Zn2Sn2AsSb3 [No. 5], substitutional Te on the Sb site (site 1 of 2), on 1 of 12 sublattice sites by HSE06 (remark: doubtful) => ΔE_sub 0.26 eV
IrAl2 [P31m], Sn substituting for Al (13-fold site), 1 in 36 by PET-OMat-S (machine-learned potential) => ΔE_sub 1.42 eV
tungsten vanadium rhenium sulfide W2VReS8 [No. 25], substitutional As on the S site (site 4 of 4), on 1 of 16 sublattice sites by r²SCAN+rVV10 => ΔE_sub 1.97 eV
CuSi2P3 [No. 9], substitutional As on the P site (site 2 of 3), on 1 of 18 sublattice sites by r2SCAN => ΔE_sub 0.34 eV
beryllium mercury telluride BeHg3Te4 [No. 38], substitutional Au on the Hg site (site 2 of 2), on 1 of 12 sublattice sites by rVV10 (remark: doubtful: it includes the strain energy of another functional's geometry) => ΔE_sub 0.32 eV
SrFeGa4 [Pmma], Si substituting for Ga (4-fold site), 1 in 16 by PET-OMat-S (machine-learned potential) (remark: doubtful: a label or description may not fit the structure that was computed) => ΔE_sub -0.16 eV
Ti3Al [P63/mmc], Rh substituting for Ti, 1 in 18 by MS-B86bl (remark: doubtful: it includes the strain energy of another functional's geometry) => ΔE_sub -0.69 eV
thorium tantalum oxide ThTa2O7 [No. 12], substitutional F on the O site (site 1 of 7), on 1 of 28 sublattice sites by r2SCAN => ΔE_sub 0.86 eV
Sr-Mg-Pd-Zn compound SrMgPdZn [No. 160], substitutional K on the Sr site, on 1 of 13 sublattice sites by r2SCAN => ΔE_sub 1.16 eV
Ta2WSe4Te2 [No. 156], substitutional P on the Te site (site 1 of 2), on 1 of 8 sublattice sites by MS-PBEl (remark: doubtful: it includes the strain energy of another functional's geometry) => ΔE_sub 0.53 eV
La6IrTe2 [P31m], Se substituting for Te, 1 in 6 by HSE06 => ΔE_sub -0.19 eV
GaAl5 [P-3m1], Pb substituting for Ga, 1 in 4 by MS-PBEl => ΔE_sub 1.23 eV
uranium arsenide U3As4 [No. 220], substitutional Sb on the As site, on 1 of 16 sublattice sites by PET-OMat-S (machine-learned potential) => ΔE_sub 1.07 eV
Ru-Ir-Ni-Al compound RuIr2NiAl4 [No. 99], substitutional Cu on the Ir site (14-fold site), on 1 of 8 sublattice sites by SevenNet-0 (machine-learned potential) => ΔE_sub 1.16 eV
A15 Nb3Pt, substitutional Pd on the Nb site, on 1 of 24 sublattice sites by HSE06 (remark: doubtful: it includes the strain energy of another functional's geometry) => ΔE_sub -0.29 eV
Au-Ag compound Au3Ag7 [No. 2], substitutional Pt on the Au site (next to 10 Ag and 2 Au), on 1 of 9 sublattice sites by GAM (remark: doubtful: it includes the strain energy of another functional's geometry) => ΔE_sub 0.11 eV
double perovskite Ba2LuIrO6, substitutional Pb on the Ir site, on 1 of 4 sublattice sites by PBEsol => ΔE_sub 1.10 eV
lanthanum scandium tantalum oxide La2ScTaO7 [No. 74], substitutional Sn on the Sc site, on 1 of 4 sublattice sites by SevenNet-l3i5 (machine-learned potential) => ΔE_sub 5.55 eV
AuCu3In [C2/c], Ag substituting for In, 1 in 6 by HSE06 (remark: doubtful: it includes the strain energy of another functional's geometry) => ΔE_sub 0.51 eV
WC-type TaN, substitutional Ir on the Ta site, on 1 of 18 sublattice sites by r2SCAN => ΔE_sub 4.87 eV
Y8GaSe4S3 [No. 166], substitutional Br on the Se site (site 2 of 2), on 1 of 8 sublattice sites by r2SCAN => ΔE_sub 1.46 eV
Ga3P2As [P3m1], Al substituting for Ga (site 2 of 6), 1 in 24 by PBEsol => ΔE_sub -0.32 eV
Heusler TiPd2Al [Fm-3m], Hf substituting for Ti, 1 in 8 by SevenNet-l3i5 (machine-learned potential) => ΔE_sub -0.27 eV
Sc5CCl8 [No. 12], substitutional N on the Cl site (site 2 of 4), on 1 of 16 sublattice sites by HSE06 => ΔE_sub 1.11 eV